LDA run on Ni3CuAl6 in P3m1 finished: enthalpy of formation = -0.57 eV/atom
vdW-DF3-opt1 run on Zn5Sc4Sr in No. 123 (remark: doubtful: it includes the strain energy of another functional's geometry) finished: enthalpy of formation = -0.34 eV/atom
PBEsol run on Al3GaP3Sb in No. 160 finished: enthalpy of formation = -0.37 eV/atom
r²SCAN+rVV10 run on Fe2Co3Ge in P-3m1 (remark: doubtful: it includes the strain energy of another functional's geometry) finished: enthalpy of formation = -0.23 eV/atom
MACE-MPA-0 (machine-learned potential) run on CdCu2GeSe3S in No. 8 finished: enthalpy of formation = -0.36 eV/atom
LDA run on Al3CuNiCo in No. 99 (remark: doubtful: it includes the strain energy of another functional's geometry) finished: enthalpy of formation = -0.55 eV/atom
PBEsol run on VSn2PtS7Te in Cm finished: enthalpy of formation = -0.43 eV/atom
PBEsol run on Ni3Co2 in No. 12 finished: enthalpy of formation = 0.00 eV/atom
r2SCAN run on ZrTa5Ru8Ga2 in P2/m finished: enthalpy of formation = -0.52 eV/atom
PBEsol run on TaGaBaO5 in No. 15 finished: enthalpy of formation = -2.73 eV/atom
LDA run on RuS in No. 129 (remark: doubtful: it includes the strain energy of another functional's geometry) finished: enthalpy of formation = -0.46 eV/atom
PET-OMat-S (machine-learned potential) run on K2CdGeS4 in I-42m finished: enthalpy of formation = -0.85 eV/atom
r2SCAN run on W2V6Ti3Ta in No. 160 finished: enthalpy of formation = 0.00 eV/atom
HSE06+D3(BJ) run on Sb6S4Te5 in Cm, sheet, 1 layer (remark: doubtful: it includes the strain energy of another functional's geometry) finished: enthalpy of formation = -0.07 eV/atom
r2SCAN run on Zn3HgS4 in P63mc finished: enthalpy of formation = -0.77 eV/atom
PET-MAD-S 1.6 (machine-learned potential) run on Mg3RhAl3Si2 in P-62m finished: enthalpy of formation = -0.35 eV/atom
r²SCAN+D4 run on Rb2KOCl in Cmcm finished: enthalpy of formation = -1.57 eV/atom
PET-OMat-S (machine-learned potential) run on ZrAl2Si in I4/mmm finished: enthalpy of formation = -0.46 eV/atom
HSE06 run on SnSr2S3 in No. 15 finished: enthalpy of formation = -1.67 eV/atom
SOGGA run on MoWSnS6 in No. 8 (remark: doubtful: it includes the strain energy of another functional's geometry) finished: enthalpy of formation = -0.57 eV/atom
SCAN+rVV10 run on Mo4S2Te5Se in No. 6 finished: enthalpy of formation = -0.48 eV/atom
HSE06 run on Cu2MgBa in No. 194 (remark: doubtful: it includes the strain energy of another functional's geometry) finished: enthalpy of formation = -0.07 eV/atom
r2SCAN run on Sc3Te2Se2 in No. 12 finished: enthalpy of formation = -1.71 eV/atom
r2SCAN run on AuTaS3 in Cmcm finished: enthalpy of formation = -0.74 eV/atom